Calculated properties

W2NiAl3 (space group R-3m) | LDA | mean density of states in a window of roughly ±0.2 eV centred on EF 0.408 states/eV per atom
Co₃SiAl₂ (space group No. 123) | r2SCAN+SOC | magnetic moment 0.24 μ_B/atom